* Al10MoNi in R-3, #148: HSE06 density of electronic states g(E) within roughly 0.4 eV on either side of the Fermi level 0.387 states/eV per atom